First-principles data

ruthenium oxide [P4_2/mnm, no. 136], Na dopant on a Ru site, sublattice concentration 1/8 by r²SCAN -> lattice parameter a 4.565 angstrom, lattice parameter c 3.067 angstrom, doped-site bond distance d_avg, averaged over the 6 nearest neighbours 2.191 angstrom, volumetric strain based on volume per atom 2.485 %
Si8CGe7 [Cm] by r²SCAN -> lattice parameter a 12.55 angstrom, cell length b 7.599 angstrom, lattice parameter c 9.083 angstrom